Computed values

Compound  Space group  Case  Method  Substitution energy [eV]
Mg-Sc-Ni compound Mg2Sc3Ni3  No. 193  cobalt at the nickel position, 1 out of 12  MACE-MPA-0 (machine-learned potential)  0.5